DFT results

the reaction NH3* + O* → NH2* + OH* on Rh(100) by rev-vdW-DF2 (remark: this method missed its lab check; the barrier may be too low, as DFT didn't follow the whole path) => barrier height from the separately adsorbed reactants 0.51 eV
the reaction cyclo[CH(O)CHCHCHCH]* + O* → cyclo[CCHCH(O)CHCH]* + OH* on Ir(100) by RPBE//rev-vdW-DF2 (remark: the barrier may be too low, as DFT didn't follow the whole path) => barrier height from the separately adsorbed reactants 1.20 eV